amorphous mixed oxide of indium, gallium and zinc in the atomic proportions 2:3:1, O atom (neighbours Ga at 1.84 Å (which has 4 O), Ga at 1.84 Å (4 O), Zn at 2.21 Å (4 O); 2.7 Å from the defect) at an O vacancy holding one H (charge +1; as H on metal; the missing O was bonded to 1 In and 2 Ga; nearest metals Ga at 2.0 Å, In at 2.0 Å, Ga at 2.4 Å, Ga at 3.5 Å and Zn at 3.5 Å)
functional: DFT (r2SCAN)
remark: such values missed their lab check; a learned potential made the glass
oxygen-17 quadrupolar coupling C_Q: 4.77 MHz
η_Q: 0.58

amorphous SiO2 with 4.1 OH per nm², C atom (in C3H6O; bonded to O and 2 C, and to O of the surface) of reacted acetone (inserted into a surface Si-O bond), coverage 0.69 per nm²
functional: r2SCAN ΔSCF on r2SCAN+rVV10 geometries
remark: not checked against measurements; one small patch, and a learned potential made the glass; the surface is metastable, as it has a lower form; other products may be lower
core-level C 1s binding-energy shift (relative to C bonded to O and 2 C in gaseous acetone): 0.68 eV
initial-state part of the C 1s shift (relative to C bonded to O and 2 C in gaseous acetone): 2.04 eV
final-state (screening) part of the C 1s shift (relative to C bonded to O and 2 C in gaseous acetone): -1.36 eV

rock-salt AlN doped with 33.3 at.% Sc (cation basis), stress-free, one quasi-random Al32Sc16N48 cell
functional: HSE06 on r2SCAN+rVV10 geometries
remark: not checked against measurements
ΔE_v relative to wurtzite (anion alignment): 1.14 eV
shift of the conduction band minimum from its wurtzite-phase value, referenced to the anions: -0.75 eV

α-Al2O3 (R-3c), N on O's site next to Si on Al's site, charge 0, atom: Si with 1 N at 1.72 Å and 5 O at 1.79 to 1.97 Å, part of the defect
functional: HSE06 ΔSCF on r2SCAN geometries
remark: such values missed their lab check; the frozen core may make Si's shifts 10 to 20% too large
Si 2p core-level binding energy shift relative to substitutional Si on the Al site in charge state +1: -1.10 eV

Sc3OsC4 (Immm), r2SCAN structure, axes a < b < c
functional: DFT (r2SCAN)
ρ₀λ product along a (constant mean free path approximation): 28.9 ×10⁻¹⁶ Ω m²
ρλ along the b axis at constant λ: 8.68 ×10⁻¹⁶ Ω m²
ρλ along the c axis at constant λ: 57.8 ×10⁻¹⁶ Ω m²
ρ×λ figure of merit (constant mean free path, from the isotropic average of the conductivity tensor): 18.0 ×10⁻¹⁶ Ω m²

elementary step cyclo[C(CH3)(SiI)CHCHCHCH]* → cyclo[C(CH3)(Si)CHCHCHCH]* + I* over Si-terminated PtSi(011) (lattice parameters b < a < c)
functional: optB88-vdW//rev-vdW-DF2
remark: the same calculation in rev-vdW-DF2 missed its lab check; the saddle has no imaginary mode on a rigid slab
transition-state energy relative to the adsorbed reactant: 0.06 eV

amorphous In-Ga-Zn oxide (In:Ga:Zn = 5:1:3), Zn atom (bonded to 4 O; 3.64 Å from the defect) at interstitial H (charge -1; as H on metal; nearest metals Zn at 1.7 Å, In at 2.0 Å, In at 3.0 Å, Zn at 3.1 Å and In at 3.5 Å)
functional: DFT (r2SCAN)
remark: not checked against measurements; a learned potential made the glass; usually not the lowest form at this charge; without the cell's charged background, about 0.2 eV higher per unit of positive charge; with the core hole its sign may differ
initial-state Zn 1s binding energy relative to the average for zinc in the defect-free film: 0.08 eV
initial-state Zn 1s core-level shift (CLS) from the same atom's binding energy in the pristine structure: 0.05 eV

clean m-HfO2(001), surface O atom (bonded to 4 Hf; 2.8 Å below the adsorbate-free surface's top heavy atom) beside reacted acetic acid (split into C2H3O (on Hf and O) and OH (on Hf)), coverage 0.95 per nm²
functional: r2SCAN ΔSCF on r2SCAN+rVV10 geometries
remark: its lab check passed, but had no case like this; the surface is metastable, as it has a lower form; other products may be lower
O 1s binding energy (referenced to the vacuum level of the adsorbate-free surface, calibrated to one measured line): 536.29 eV
O 1s binding energy shift relative to the substrate peak: 0.24 eV
O 1s core-level shift excluding final-state screening, relative to the same line of the substrate: 0.20 eV
O 1s final-state shift vs. the substrate line: 0.04 eV

tetragonal germania, fluorine atom occupying an oxygen lattice site adjacent to a missing germanium atom (FO–VGe), charge -2, spin 1/2, about Cs symmetry, nucleus: Ge with 6 O at 1.74 to 1.97 Å, 1.91 Å from the atom with the most spin
functional: PBEsol on HSE06 geometries
nuclear quadrupole coupling constant C_Q of ⁷³Ge: 28.6 MHz
spin density integrated over the atom's Voronoi cell: -0.007 electrons

In/Ta co-substituted Pca2₁ HfO2 (In on 12.5% of cation sites, Ta on 12.5% of cation sites), stress-free, one quasi-random Hf24In4Ta4O64 cell, single domain, axis 1 the long one and 3 along the polarization as counted from fluorite
functional: DFT (LDA)
remark: not checked against measurements
elastic stiffness coefficient c44 (Voigt notation): 92 GPa
elastic stiffness coefficient c55 (Voigt notation): 92 GPa
elastic stiffness coefficient c66 (Voigt notation): 132 GPa

gas-phase electron-impact dissociative ionization PCl5 + e⁻ → Cl⁺ + PCl4 + 2e⁻
functional: ωB97M-V//ωB97X-D3(BJ)
remark: not checked against measurements
thermodynamic threshold (T = 0 K): 15.36 eV

gas-phase DEA reaction CH3CF2CH3 + e⁻ → CH3CFCH3⁻ + F, parent molecule: 2,2-difluoropropane
functional: B2GP-PLYP-D3(BJ)//ωB97X-D3(BJ)
remark: not checked against measurements
thermodynamic threshold (T = 0 K): 5.04 eV